Simulation summary

GGA-PBEsol gives tetragonal LaScAl2O6 (space group #121) a formation energy from the elements of -3.3 eV/atom.

GGA-PBEsol gives cubic PtSi (space group #198) (cell parameters taken from CoSi) (remark: doubtful) an electronic DOS in a window of about ±0.2 eV centered on the Fermi energy of 0.231 states/eV per atom.